Na2LiMnBr6 (space group P1, no. 1) | HSE06 hybrid DFT | calculated least direct gap 1.14 eV
Bi2PtO4 (space group P4/ncc, no. 130) | HSE06 hybrid DFT | calculated least direct gap 0.77 eV | calculated band gap with spin-orbit coupling 0.23 eV | calculated least direct gap with spin-orbit coupling 0.43 eV
Ba5InTe6 (space group C2/m, no. 12) | HSE06 hybrid DFT | calculated least direct gap 0.54 eV | calculated band gap with spin-orbit coupling 0.46 eV
Sr2ZnF6 (space group Cmce, no. 64) | HSE06 hybrid DFT | calculated least direct gap 7.30 eV | calculated band gap with spin-orbit coupling 7.25 eV